crystal	space group	functional	result
Ca1 Ni9 Y2	No. 166	r2SCAN meta-GGA	number of electrons in occupied 4d states per Y atom 2.4; occupied Y 4d band center relative to the Fermi level -2.61 eV; number of electrons in occupied 3d states per Ni atom 8.9; occupied Ni 3d band center relative to the Fermi level -1.93 eV
Cr3 Rh13	No. 38	r2SCAN meta-GGA	number of electrons in occupied 3d states per Cr atom 4.9; occupied Cr 3d band center relative to the Fermi level -2.16 eV; number of electrons in occupied 4d states per Rh atom 8.2; occupied Rh 4d band center relative to the Fermi level -3.06 eV
Ba1 O2 Sr1 Te2 Zn2	No. 156	r2SCAN meta-GGA	number of electrons in occupied 5p states per Ba atom 5.9; occupied Ba 5p band centre relative to the VBM -11.92 eV; number of electrons in occupied 3d states per Zn atom 10; occupied Zn 3d band centre relative to the VBM -6.38 eV; number of electrons in occupied 2p states per O atom 5.4; occupied O 2p band centre relative to the VBM -2.15 eV
NiCrTeO6	P-31c	r2SCAN+U	number of electrons in occupied 5p states per Te atom 1.2; occupied Te 5p band center relative to the Fermi level -6.09 eV; number of electrons in occupied 2p states per O atom 5.0; occupied O 2p band center relative to the Fermi level -3.32 eV
C15 PuIr2	-	r2SCAN meta-GGA	number of electrons in occupied 6d states per Pu atom 2.5; occupied Pu 6d band center relative to the Fermi level -3.34 eV; number of electrons in occupied 5f states per Pu atom 5.3; occupied Pu 5f band center relative to the Fermi level -1.33 eV; number of electrons in occupied 5d states per Ir atom 7.8; occupied Ir 5d band center relative to the Fermi level -3.08 eV
La1 Mg3 Zn1	No. 11	r2SCAN meta-GGA	number of electrons in occupied 5d states per La atom 3.0; occupied La 5d band center relative to the Fermi level -1.55 eV; number of electrons in occupied 4f states per La atom 0.1; occupied La 4f band center relative to the Fermi level -0.97 eV; number of electrons in occupied 3d states per Zn atom 10; occupied Zn 3d band center relative to the Fermi level -7.44 eV
Nb1 Ta1 Te4	No. 1	r2SCAN+rVV10	number of electrons in occupied 5d states per Ta atom 4.1; occupied Ta 5d band center relative to the Fermi level -2.49 eV; number of electrons in occupied 4d states per Nb atom 4.3; occupied Nb 4d band center relative to the Fermi level -2.47 eV; number of electrons in occupied 5s states per Te atom 1.8; occupied Te 5s band center relative to the Fermi level -11.44 eV
As2 Br3 Ca6 P1	No. 12	r2SCAN+rVV10	number of electrons in occupied 4p states per Br atom 5.7; occupied Br 4p band centre relative to the VBM -4.59 eV
Cu1 Pd1 Sc1 Si2	No. 119	r2SCAN meta-GGA	number of electrons in occupied 3d states per Sc atom 1.9; occupied Sc 3d band center relative to the Fermi level -2.05 eV; number of electrons in occupied 4d states per Pd atom 9.3; occupied Pd 4d band center relative to the Fermi level -4.26 eV; number of electrons in occupied 3d states per Cu atom 9.7; occupied Cu 3d band center relative to the Fermi level -3.64 eV
Al3 Ir1 La1	No. 107	r2SCAN meta-GGA	number of electrons in occupied 3p states per Al atom 2.1; occupied Al 3p band center relative to the Fermi level -3.01 eV
Bi1 Cs1 K2	No. 225	r2SCAN+rVV10	number of electrons in occupied 6p states per Bi atom 4.8; occupied Bi 6p band centre relative to the VBM -0.44 eV
H5 N1 O6 P1 V1	No. 29	r2SCAN+rVV10	number of electrons in occupied 2p states per N atom 4.2; occupied N 2p band centre relative to the VBM -6.40 eV; number of electrons in occupied 1s states per H atom 0.4; occupied H 1s band centre relative to the VBM -6.57 eV; number of electrons in occupied 3d states per V atom 2.9; occupied V 3d band centre relative to the VBM -3.06 eV
Ca4 Rh1 Sn8	No. 25	r2SCAN meta-GGA	number of electrons in occupied 4d states per Rh atom 8.6; occupied Rh 4d band center relative to the Fermi level -2.72 eV; number of electrons in occupied 5s states per Sn atom 1.6; occupied Sn 5s band center relative to the Fermi level -7.11 eV; number of electrons in occupied 5p states per Sn atom 2.9; occupied Sn 5p band center relative to the Fermi level -2.44 eV
As1 Co1 Ta4	No. 124	r2SCAN meta-GGA	number of electrons in occupied 4p states per As atom 3.5; occupied As 4p band center relative to the Fermi level -5.52 eV
La6 Pd1 Pt2 Ru1	No. 146	r2SCAN meta-GGA	number of electrons in occupied 5d states per La atom 2.0; occupied La 5d band center relative to the Fermi level -2.06 eV; number of electrons in occupied 4f states per La atom 0.2; occupied La 4f band center relative to the Fermi level -2.17 eV; number of electrons in occupied 4d states per Ru atom 7.4; occupied Ru 4d band center relative to the Fermi level -2.00 eV
Cu1 Pd1 Pt1 Sc1	No. 216	r2SCAN meta-GGA	number of electrons in occupied 3d states per Cu atom 9.8; occupied Cu 3d band center relative to the Fermi level -2.46 eV
Mn1 Pa2 Se6	No. 14	r2SCAN meta-GGA	number of electrons in occupied 3d states per Mn atom 5.3; occupied Mn 3d band centre relative to the VBM -3.53 eV; number of electrons in occupied 6d states per Pa atom 2.7; number of electrons in occupied 5f states per Pa atom 1.7; occupied Pa 5f band centre relative to the VBM -2.01 eV; number of electrons in occupied 4p states per Se atom 4.4
Ga9 Rh4 Y11	No. 65	r2SCAN meta-GGA	number of electrons in occupied 4d states per Y atom 2.0; occupied Y 4d band center relative to the Fermi level -2.19 eV; number of electrons in occupied 4d states per Rh atom 8.4; occupied Rh 4d band center relative to the Fermi level -2.57 eV; number of electrons in occupied 4s states per Ga atom 1.2; occupied Ga 4s band center relative to the Fermi level -6.36 eV
O3 P1 Rb3 S1	No. 161	r2SCAN meta-GGA	number of electrons in occupied 3p states per S atom 5.0; occupied S 3p band centre relative to the VBM -0.73 eV
inverse spinel MgGa2O4	No. 74	r2SCAN meta-GGA	number of electrons in occupied 4s states per Ga atom 0.5; occupied Ga 4s band centre relative to the VBM -5.38 eV; number of electrons in occupied 4p states per Ga atom 0.8; occupied Ga 4p band centre relative to the VBM -3.24 eV; number of electrons in occupied 2p states per O atom 5.1; occupied O 2p band centre relative to the VBM -2.05 eV
Pd3Pt4Zn	C2/m	r2SCAN meta-GGA	number of electrons in occupied 4d states per Pd atom 9.3; occupied Pd 4d band center relative to the Fermi level -2.64 eV; number of electrons in occupied 5d states per Pt atom 9.0; occupied Pt 5d band center relative to the Fermi level -3.29 eV; number of electrons in occupied 3d states per Zn atom 10; occupied Zn 3d band center relative to the Fermi level -7.24 eV
Pb2MgPuO6	P21/c	r2SCAN+U	number of electrons in occupied 5f states per Pu atom 4.7; occupied Pu 5f band centre relative to the VBM -2.28 eV; number of electrons in occupied 2p states per O atom 4.8; occupied O 2p band centre relative to the VBM -2.74 eV
Ge1 Ru6 Ta5	No. 71	r2SCAN meta-GGA	number of electrons in occupied 4p states per Ge atom 2.9; occupied Ge 4p band center relative to the Fermi level -4.57 eV
Au1 Te2 Zr6	No. 189	r2SCAN meta-GGA	number of electrons in occupied 4d states per Zr atom 3.2; occupied Zr 4d band center relative to the Fermi level -1.97 eV; number of electrons in occupied 5d states per Au atom 9.3; occupied Au 5d band center relative to the Fermi level -5.89 eV; number of electrons in occupied 5s states per Te atom 1.6; occupied Te 5s band center relative to the Fermi level -13.26 eV
In5 Ru1 Sc1	No. 123	r2SCAN meta-GGA	number of electrons in occupied 5p states per In atom 2.0; occupied In 5p band center relative to the Fermi level -3.43 eV
Ge1 Nb2 Ti1	No. 63	r2SCAN meta-GGA	number of electrons in occupied 4p states per Ge atom 3.1; occupied Ge 4p band center relative to the Fermi level -3.03 eV
Rb3KPd2As2	Pm	r2SCAN+rVV10	number of electrons in occupied 4p states per Rb atom 6.0; occupied Rb 4p band center relative to the Fermi level -12.21 eV; number of electrons in occupied 3p states per K atom 6.0; occupied K 3p band center relative to the Fermi level -15.03 eV; number of electrons in occupied 4d states per Pd atom 9.4; occupied Pd 4d band center relative to the Fermi level -2.31 eV
C6H4Ag2AsNO6	No. 4	r2SCAN+rVV10	number of electrons in occupied 4d states per Ag atom 9.8; occupied Ag 4d band centre relative to the VBM -2.31 eV; number of electrons in occupied 2p states per C atom 2.7; occupied C 2p band centre relative to the VBM -5.97 eV; number of electrons in occupied 4s states per As atom 0.6; occupied As 4s band centre relative to the VBM -10.15 eV
Ba2 La1 O6 Pd1	No. 225	r2SCAN meta-GGA	number of electrons in occupied 4d states per Pd atom 7.6; occupied Pd 4d band center relative to the Fermi level -4.07 eV; number of electrons in occupied 2p states per O atom 4.9; occupied O 2p band center relative to the Fermi level -1.72 eV
Au2 Ba6 Pd1 Pt1	No. 146	r2SCAN meta-GGA	number of electrons in occupied 5p states per Ba atom 6.0; occupied Ba 5p band center relative to the Fermi level -14.23 eV; number of electrons in occupied 4d states per Pd atom 9.7; occupied Pd 4d band center relative to the Fermi level -2.64 eV; number of electrons in occupied 5d states per Pt atom 9.5; occupied Pt 5d band center relative to the Fermi level -2.85 eV
tetragonal spinel ZnMn2O4	-	r2SCAN+U	number of electrons in occupied 3d states per Zn atom 9.9; occupied Zn 3d band centre relative to the VBM -5.29 eV; number of electrons in occupied 3d states per Mn atom 4.9; occupied Mn 3d band centre relative to the VBM -3.71 eV; number of electrons in occupied 2p states per O atom 5.2; occupied O 2p band centre relative to the VBM -3.79 eV
C11H11AgN2O3S	P-1	r2SCAN+rVV10	number of electrons in occupied 4d states per Ag atom 9.8; occupied Ag 4d band centre relative to the VBM -2.33 eV; number of electrons in occupied 2p states per C atom 2.7; occupied C 2p band centre relative to the VBM -5.30 eV; number of electrons in occupied 2p states per O atom 4.9; occupied O 2p band centre relative to the VBM -3.52 eV